Computed values

## Hf<sub>3</sub>NbN<sub>4</sub> (space group C2/m), +1.2% biaxial strain parallel to (010)
DFT-PBE results
density of states within about 0.2 eV of the Fermi level: 0.330 states/eV per atom
energy relative to the unstrained cell: 5.234 meV/atom
mean in-plane stress, positive in tension: 5.888 GPa

## Al<sub>4</sub>B<sub>4</sub>N<sub>5</sub>As<sub>3</sub> (space group P3m1)
DFT-r2SCAN results
remark: doubtful: it includes the strain energy of another functional's geometry
formation energy: -0.43 eV/atom

## BaCaSn<sub>2</sub>O<sub>6</sub> (space group Fm-3m)
SevenNet-0 (machine-learned potential) results
formation energy: -2.16 eV/atom

## Hf<sub>4</sub>Zr<sub>2</sub>CN<sub>5</sub> (space group Cm)
DFT-PBE results
density of states within about 0.4 eV of the Fermi level: 0.275 states/eV per atom

## Ru2Co2NiSi10 (space group Cm), +1% biaxial strain in the (001) plane
BLYP results
density of states within about 0.4 eV of the Fermi level: 0.377 states/eV per atom

## Ta3NbO10 (space group P4mm)
HSE06@PBE results
calculated smallest direct gap: 3.184 eV

## WTa<sub>3</sub>Se<sub>5</sub>Te<sub>3</sub> (space group P3m1)
rVV10 results
density: 8.525 g/cm³
mean distance to the nearest neighbour: 2.689 Å
lattice constant a: 3.538 Å
lattice constant c: 27.03 Å
mean distance from the Ta site to its 6 nearest neighbours: 2.700 Å

## CrSn<sub>2</sub> (space group P6<sub>4</sub>22)
DFT-PBE results
remark: not the ground state; doubtful
spin polarisation near the Fermi level: 12.67 %